DFT results

AsO₄Ta (Cmmm, #65) by DFT (PBE) → E_f -1.9 eV per atom
PPbSe₃ (P2₁/c, #14) by DFT (PBEsol) → E_f -0.3 eV per atom
C₃Ge₃Si₅Sn (Cm, #8) by SevenNet-0 (machine-learned potential) → E_f 0.2 eV per atom
RbFeZrF7 (Cmcm) by PBE+U → E_f -3.5 eV per atom
HfMoWTiO8 (Pm) by DFT (PBE) (remark: doubtful: it includes the strain energy of another functional's geometry) → E_f -2.5 eV per atom
BiAlO3 (R3m) by LAK (remark: doubtful: it includes the strain energy of another functional's geometry) → E_f -2.3 eV per atom
AlCdGaSe₄ (I4̄, #82) by r2SCAN meta-GGA → E_f -0.9 eV per atom
ordered Sc₀.₈Al₀.₂N (I4/m, #87) by DFT (PBEsol) → E_f -1.9 eV per atom